* AgGe₂O₂(AsO₄) (C2/c): DFT-r2SCAN hole effective mass at 14° from the c* axis 1.6 m0, hole effective mass at 14° from the a axis 4.5 m0, effective hole mass parallel to b 6.3 m0
* HfP2S7 (Fddd): r²SCAN+rVV10 hole eff. mass (c direction) 1.6 m0, hole mass along the a-axis 2.4 m0, effective hole mass parallel to b 3.2 m0